{"compound": "WC-type molybdenum monophosphide", "system": "(11-20) in-plane biaxial strain of +2%", "method": "DFT (LDA)", "density of states within about 0.2 eV of the Fermi level [states/eV per atom]": 0.418, "mean Fermi velocity [10⁵ m/s]": 5.906}